Simulation summary

| compound | symmetry | case | method | remark | result | experiment |
|---|---|---|---|---|---|---|
| PbN₃I | No. 11 | - | HSE06 | - | reflectance at 589 nm 17.63 %; refractive index at 589 nm 2.448; extinction coefficient at 589 nm 0.000; refractive index at 193 nm 1.384; extinction coefficient at 193 nm 1.616 | - |
| Pt<sub>2</sub>Lu<sub>2</sub>O<sub>7</sub> | Fd-3m | under biaxial strain of -3.6% in the (111) plane | HSE06+BSE | - | reflectance at 589 nm 19.72 %; refractive index at 589 nm 2.598 | - |
| WV<sub>2</sub>HfO<sub>10</sub> | P4 | pressurized to 10 GPa | r²SCAN | doubtful: two programs disagree under PBEsol | reflectance at 589 nm 21.43 %; extinction coefficient at 193 nm 1.101 | - |
| TaPd7 | C2/m | - | PBEsol | - | reflectance at 589 nm 64.96 %; refractive index at 589 nm 3.441; refractive index at 193 nm 0.987; extinction coefficient at 193 nm 1.886 | - |
| MoGeO<sub>2</sub> | P3m1 | same cell size and shape as MoSnO<sub>2</sub> | r2SCAN+rVV10 | - | reflectance at 589 nm 74.43 %; refractive index at 589 nm 1.211; extinction coefficient at 589 nm 3.748; refractive index at 193 nm 1.861; extinction coefficient at 193 nm 1.172 | - |
| Al<sub>2</sub>PtIrMg<sub>4</sub> | P-6m2 | pressurized to 4 GPa | mBEEF | - | reflectance at 589 nm 51.83 %; refractive index at 589 nm 3.193; extinction coefficient at 589 nm 2.989; refractive index at 193 nm 1.305; extinction coefficient at 193 nm 1.767 | - |
| VCuO<sub>3</sub> | Im-3 | under biaxial strain of +0.8% in the (111) plane | PBEsol | - | reflectance at 589 nm 28.22 %; refractive index at 589 nm 1.660; extinction coefficient at 589 nm 1.475; refractive index at 193 nm 1.801; extinction coefficient at 193 nm 1.048 | - |
| AgCu2S2O10 | C2/m | -3% uniaxial strain along [010] | PBEsol | doubtful: two programs disagree under PBEsol | reflectance at 589 nm 11.47 % | - |
| GaIn<sub>5</sub>As<sub>3</sub>Sb<sub>3</sub> | Pmm2 | (100) biaxial strain, ε<sub>∥</sub> = +1.5%, ε<sub>⊥</sub> = 0 | mBEEF | - | reflectance at 589 nm 40.01 %; refractive index at 589 nm 3.832; refractive index at 193 nm 0.905; extinction coefficient at 193 nm 2.126 | - |
| γ-GeTe | Pnma | pressurized to 2 GPa | r2SCAN+rVV10 | doubtful: the k-mesh, or the interpolation on it, may be too coarse | reflectance at 589 nm 77.12 %; refractive index at 589 nm 3.494; extinction coefficient at 589 nm 6.395 | GeTe (distorted rock-salt, R3m) at ambient pressure: refractive index = 6 (electronic part, low-frequency (long-wavelength) limit) |
| GaIn<sub>5</sub>N<sub>3</sub>Sb<sub>3</sub> | Pmm2 | - | r²SCAN | - | reflectance at 589 nm 26.51 %; refractive index at 589 nm 2.709; extinction coefficient at 589 nm 0.994; refractive index at 193 nm 1.126; extinction coefficient at 193 nm 1.900 | - |
| YWAs3 | P21/m | -1.5% biaxial strain in the (001) plane | r²SCAN | - | reflectance at 589 nm 38.48 %; refractive index at 589 nm 2.698; extinction coefficient at 589 nm 1.967; refractive index at 193 nm 1.558; extinction coefficient at 193 nm 1.639 | - |
| Rh<sub>8</sub>Nb | I4/mmm | - | r²SCAN | - | reflectance at 589 nm 67.80 %; refractive index at 589 nm 3.423; extinction coefficient at 589 nm 4.792; refractive index at 193 nm 0.702; extinction coefficient at 193 nm 2.247 | - |
| Ba<sub>3</sub>GeO<sub>4</sub> | P4/mmm | - | PBEsol | - | reflectance at 589 nm 21.80 %; refractive index at 589 nm 2.717; extinction coefficient at 589 nm 0.283; refractive index at 193 nm 1.545; extinction coefficient at 193 nm 0.797 | - |
| Pb2FeTaO6 | P4/mmm | - | PBEsol | not the ground state | reflectance at 589 nm 24.06 %; refractive index at 589 nm 2.887; extinction coefficient at 589 nm 0.312; refractive index at 193 nm 1.981; extinction coefficient at 193 nm 1.953 | - |
| Al<sub>2</sub>NP | R3m | under biaxial strain of -0.8% in the (10-10) plane | r2SCAN+D3(BJ) | - | reflectance at 589 nm 22.94 %; refractive index at 589 nm 2.836; extinction coefficient at 589 nm 0.084; refractive index at 193 nm 2.579; extinction coefficient at 193 nm 2.412 | - |
| HgCaGe | P6<sub>3</sub>/mmc | - | SCAN | - | reflectance at 589 nm 58.88 %; refractive index at 589 nm 4.128; extinction coefficient at 589 nm 3.723; refractive index at 193 nm 1.088; extinction coefficient at 193 nm 1.871 | - |
| Cu2SiSe3 | Cm | - | v2-sregTM | - | reflectance at 589 nm 31.52 %; refractive index at 589 nm 3.440; extinction coefficient at 589 nm 0.615; refractive index at 193 nm 2.308; extinction coefficient at 193 nm 1.893 | - |
| Hg3BiI3 | Pm | -3% uniaxial strain along [010] | PBEsol | - | reflectance at 589 nm 35.28 %; refractive index at 589 nm 3.273; extinction coefficient at 589 nm 1.404; refractive index at 193 nm 1.461; extinction coefficient at 193 nm 1.712 | - |
| rhombohedral graphite (C) | R-3m | +1% uniaxial strain along [11-20] | r²SCAN | - | reflectance at 589 nm 27.31 %; refractive index at 589 nm 2.517; extinction coefficient at 589 nm 1.217; refractive index at 193 nm 0.842; extinction coefficient at 193 nm 0.606 | unstrained C (diamond, Fd-3m): refractive index = 2.41 (at 600 nm) |
| Cs2PdCdBr6 | I4/mmm | - | TASK | - | reflectance at 589 nm 8.957 %; refractive index at 589 nm 1.852; extinction coefficient at 589 nm 0.059; refractive index at 193 nm 1.752; extinction coefficient at 193 nm 0.072 | - |
| Sn<sub>3</sub>TiSSe<sub>7</sub> | Pm | under biaxial strain of -0.8% in the (001) plane | rev-vdW-DF2 | - | reflectance at 589 nm 36.99 %; refractive index at 589 nm 3.434; extinction coefficient at 589 nm 1.463; refractive index at 193 nm 1.137; extinction coefficient at 193 nm 2.361 | - |
| Zn<sub>2</sub>Cd<sub>2</sub>MgO<sub>5</sub> | I-4m2 | under biaxial strain of +1.6% in the (001) plane | HSE06 | - | reflectance at 589 nm 16.18 %; refractive index at 589 nm 2.336; extinction coefficient at 589 nm 0.140; refractive index at 193 nm 1.894; extinction coefficient at 193 nm 0.415 | - |
| Zn4SiGeO8 | C2/m | - | HSE06+BSE | - | reflectance at 589 nm 10.49 %; refractive index at 589 nm 1.958 | - |
| Rb2SbSeCl5 | I4mm | - | r2SCANh | - | reflectance at 589 nm 10.83 %; refractive index at 589 nm 1.953; extinction coefficient at 589 nm 0.204; refractive index at 193 nm 2.451; extinction coefficient at 193 nm 0.220 | - |
| Cu<sub>5</sub>Ni<sub>2</sub>Al | C2/m | - | r²SCAN | - | reflectance at 589 nm 61.19 %; refractive index at 589 nm 2.061; extinction coefficient at 589 nm 3.446; refractive index at 193 nm 1.224; extinction coefficient at 193 nm 1.909 | - |
| Mg3IrO6 | R-3 | +2% biaxial strain in the (0001) plane, other dimensions held | r²SCAN | - | reflectance at 589 nm 30.78 %; refractive index at 589 nm 1.561; extinction coefficient at 589 nm 1.569; refractive index at 193 nm 2.058; extinction coefficient at 193 nm 1.181 | - |
| NiPd<sub>4</sub>Ru<sub>4</sub> | I4/mmm | - | r²SCAN | - | reflectance at 589 nm 77.34 %; refractive index at 589 nm 2.679; refractive index at 193 nm 0.776; extinction coefficient at 193 nm 2.146 | - |
| Ni<sub>2</sub>Ag<sub>3</sub>F<sub>7</sub> | I4/mmm | pressurized to 16 GPa | PBEsol | - | reflectance at 589 nm 12.89 %; refractive index at 589 nm 2.089; extinction coefficient at 589 nm 0.224; refractive index at 193 nm 1.762; extinction coefficient at 193 nm 0.526 | - |
| ZrHfSe<sub>6</sub> | Pm | - | rev-vdW-DF2 | - | reflectance at 589 nm 35.40 %; refractive index at 589 nm 3.405; extinction coefficient at 589 nm 1.297; refractive index at 193 nm 1.559; extinction coefficient at 193 nm 2.240 | - |
| Ni<sub>7</sub>Co | Fm-3m | - | PBEsol | - | reflectance at 589 nm 69.09 %; refractive index at 589 nm 2.427; refractive index at 193 nm 1.013; extinction coefficient at 193 nm 2.136 | - |
| Si<sub>2</sub>Te<sub>3</sub> | P-31m | - | LAK | - | reflectance at 589 nm 40.15 %; refractive index at 589 nm 4.175; extinction coefficient at 589 nm 1.061; refractive index at 193 nm 1.342; extinction coefficient at 193 nm 2.509 | - |